Computed values

Compound & System & Theory & Mean nearest-neighbor separation [Å] & Minimum first-shell distance around S [Å] & Maximum first-shell bond length around sulfur [Å] \\
\hline
demicheleite-(Cl) (BiClS) & +3% biaxial strain in the (001) plane, other dimensions held & PBE+D3(BJ) & 2.714 & 2.618 & 2.752 \\